At the r²SCAN level, HgMg$_{2}$S$_{3}$ (Cm, No. 8) shows a highest zone-centre vibration of the computed cell of 363.6 cm⁻¹.